| Crystal | Case | Method | Remark | Result |
|---|---|---|---|---|
| oxygen vacancy (V_O) close to the interface between amorphous ZrO₂ and amorphous Al₂O₃ | 2.0 Å into the amorphous ZrO2 from interface 1, at a site bonded to 3 Zr | HSE | one site in one model; the glass itself may hold the carrier; a lower electronic state wasn't relaxed; not converged with the cell's size; this method missed its lab check | transition level above valence band of amorphous ZrO2 (-1/-2) 4.85 eV; transition level below conduction band of amorphous ZrO2 (-1/-2) 0.21 eV; transition level above valence band of amorphous Al2O3 (-1/-2) 4.89 eV; transition level below conduction band of amorphous Al2O3 (-1/-2) 0.54 eV |
| interstitial O near the interface of amorphous ZrO2 on amorphous SiO2 | 0.6 Å into the amorphous ZrO2 from interface 1, bonded to 2 O at charge +2, bonded to 2 Si + 1 Zr at charge -2 | HISS | one site in one model; a metastable level in HSE06; includes a wider rearrangement of the stack; the defect moves or rebonds away from this site; not converged with the cell's size; its depth differs with its charge; the same calculation in HSE06 missed its lab check | transition level above valence band of amorphous ZrO2 (0/-1) 2.80 eV |